Computed values

When the gas-phase reaction Zn(OMe)2 + HF → ZnF(OMe) + MeOH is calculated with ωB97M(2)//PBE0-D3(BJ) (remark: not checked against measurements), the reaction enthalpy at 298 K is -34.5 kJ mol⁻¹.